Calculations on a Br-on-S substitution (Br_S) (next to 1 Cr, 2 Ga and 1 Mg) in GaCrMgS₄ (space group Imma) (1 in 16) with PBEsol yield an energy of substitution of 0.24 eV.